First-principles data

| Formula | Space group | System | Theory | Result | experiment |
|---|---|---|---|---|---|
| YPtBi | F-43m | - | WC | calculated energy gap between occupied and unoccupied states 0.000 eV | - |
| monoclinic ZrO₂ | P2₁/c, monoclinic | - | HSE06@PBE | calculated band-gap energy 5.64 eV | band gap 5.83 eV (monoclinic, direct) |
| costibite CoSbS | Pmn21 | (010) surface, 9.6 Å film | PBEsol | average nearest-neighbor distance ⟨dNN⟩ 2.270 Å; separation of the film's two opposite outermost atomic planes 9.121 Å; minimum distance between any two atoms 2.125 Å | - |
| cubic SnNiCuAg | F4̄3m, cubic | (110) surface plane, 8.9 Å slab | PBE | average nearest-neighbor distance ⟨dNN⟩ 2.631 Å; separation of the film's two opposite outermost atomic planes 7.469 Å; minimum distance between any two atoms 2.575 Å | - |